Simulation summary

Compound	Symmetry	Theory	Result
HfPdCuSi₂	I-4m2, tetragonal	r2SCAN meta-GGA	plasma frequency 4.50 eV; rms Fermi velocity 6.55 ×10⁵ m/s; resistivity times mean free path 16.5 ×10⁻¹⁶ Ω m²; lowest plasma frequency 4.50 eV; highest plasma frequency 4.51 eV; resistivity times mean free path along best axis 15.7 ×10⁻¹⁶ Ω m²
Ba₃Sr₂Au₂	C2/m, monoclinic	r2SCAN meta-GGA	plasma frequency 2.00 eV; rms Fermi velocity 3.13 ×10⁵ m/s; resistivity times mean free path 41.7 ×10⁻¹⁶ Ω m²; lowest plasma frequency 1.71 eV; highest plasma frequency 2.14 eV; resistivity times mean free path along best axis 36.7 ×10⁻¹⁶ Ω m²
Sr2Zn3SnGe4	P-4m2	r2SCAN meta-GGA	plasma frequency 5.55 eV; rms Fermi velocity 12.1 ×10⁵ m/s; resistivity times mean free path 20.4 ×10⁻¹⁶ Ω m²; lowest plasma frequency 0.70 eV; highest plasma frequency 6.78 eV; resistivity times mean free path along best axis 13.7 ×10⁻¹⁶ Ω m²
Sr₄Nb₃MoO₁₂	Im-3m, cubic	r²SCAN+U	plasma frequency 2.40 eV; rms Fermi velocity 3.83 ×10⁵ m/s; resistivity times mean free path 34.6 ×10⁻¹⁶ Ω m²; spin polarisation of current -100 %
CrCo2Ir	Ama2	r2SCAN meta-GGA	plasma frequency 3.45 eV; rms Fermi velocity 2.96 ×10⁵ m/s; resistivity times mean free path 14.1 ×10⁻¹⁶ Ω m²; lowest plasma frequency 3.43 eV; highest plasma frequency 3.46 eV; resistivity times mean free path along best axis 13.0 ×10⁻¹⁶ Ω m²
SrCa₃Rh	Pm, monoclinic	r2SCAN meta-GGA	plasma frequency 2.24 eV; rms Fermi velocity 3.42 ×10⁵ m/s; resistivity times mean free path 37.4 ×10⁻¹⁶ Ω m²; lowest plasma frequency 1.97 eV; highest plasma frequency 2.50 eV; resistivity times mean free path along best axis 32.8 ×10⁻¹⁶ Ω m²
Zr₃Pt₂In₃	P-62m, hexagonal	r2SCAN meta-GGA	plasma frequency 3.11 eV; rms Fermi velocity 3.94 ×10⁵ m/s; resistivity times mean free path 22.1 ×10⁻¹⁶ Ω m²; lowest plasma frequency 2.31 eV; highest plasma frequency 4.28 eV; resistivity times mean free path along best axis 13.2 ×10⁻¹⁶ Ω m²
WMo₂Ru₅	Fmm2, orthorhombic	r2SCAN meta-GGA	plasma frequency 4.75 eV; rms Fermi velocity 4.14 ×10⁵ m/s; resistivity times mean free path 9.89 ×10⁻¹⁶ Ω m²; lowest plasma frequency 4.23 eV; highest plasma frequency 5.13 eV; resistivity times mean free path along best axis 8.92 ×10⁻¹⁶ Ω m²
YAu₂ZnGa₂	P-3m1, trigonal	r2SCAN meta-GGA	plasma frequency 5.81 eV; rms Fermi velocity 7.56 ×10⁵ m/s; resistivity times mean free path 11.5 ×10⁻¹⁶ Ω m²; lowest plasma frequency 4.88 eV; highest plasma frequency 6.23 eV; resistivity times mean free path along best axis 10.2 ×10⁻¹⁶ Ω m²
Rb4KF6	R-3c	r2SCAN meta-GGA	plasma frequency 0.43 eV; rms Fermi velocity 0.33 ×10⁵ m/s; resistivity times mean free path 96.1 ×10⁻¹⁶ Ω m²; lowest plasma frequency 0.36 eV; highest plasma frequency 0.54 eV; resistivity times mean free path along best axis 62.4 ×10⁻¹⁶ Ω m²
NbNi6Sb	Pmm2	r2SCAN meta-GGA	plasma frequency 3.37 eV; rms Fermi velocity 2.77 ×10⁵ m/s; resistivity times mean free path 12.8 ×10⁻¹⁶ Ω m²; lowest plasma frequency 3.01 eV; highest plasma frequency 3.82 eV; resistivity times mean free path along best axis 10.4 ×10⁻¹⁶ Ω m²
GdIr₃B₂	P6/mmm, hexagonal	r2SCAN meta-GGA	plasma frequency 4.00 eV; rms Fermi velocity 7.74 ×10⁵ m/s; resistivity times mean free path 25.2 ×10⁻¹⁶ Ω m²; lowest plasma frequency 3.81 eV; highest plasma frequency 4.35 eV; resistivity times mean free path along best axis 24.3 ×10⁻¹⁶ Ω m²
YPdZn4	F-43m	r2SCAN meta-GGA	plasma frequency 3.83 eV; rms Fermi velocity 3.64 ×10⁵ m/s; resistivity times mean free path 13.4 ×10⁻¹⁶ Ω m²
Zr2Pd9Bi	P4/mmm	r2SCAN meta-GGA	plasma frequency 2.38 eV; rms Fermi velocity 3.38 ×10⁵ m/s; resistivity times mean free path 32.0 ×10⁻¹⁶ Ω m²; lowest plasma frequency 1.58 eV; highest plasma frequency 2.69 eV; resistivity times mean free path along best axis 25.3 ×10⁻¹⁶ Ω m²
MnGeO	Cm, monoclinic	r2SCAN meta-GGA	plasma frequency 4.34 eV; rms Fermi velocity 6.61 ×10⁵ m/s; resistivity times mean free path 19.3 ×10⁻¹⁶ Ω m²; lowest plasma frequency 0.89 eV; highest plasma frequency 5.60 eV; resistivity times mean free path along best axis 13.0 ×10⁻¹⁶ Ω m²
Ge₅Te₆	C2/m, monoclinic	r²SCAN+rVV10	plasma frequency 3.61 eV; rms Fermi velocity 5.00 ×10⁵ m/s; resistivity times mean free path 20.6 ×10⁻¹⁶ Ω m²; lowest plasma frequency 3.48 eV; highest plasma frequency 3.77 eV; resistivity times mean free path along best axis 18.5 ×10⁻¹⁶ Ω m²